DFT results

When CaPtP [I4$_1$md] is calculated with HSE06 (remark: without LO-TO splitting), the highest optical phonon frequency at Γ is 371 cm^-1. When In2Al2P3As [R3m] is calculated with PBEsol, the calculated energy gap is 0.8 eV.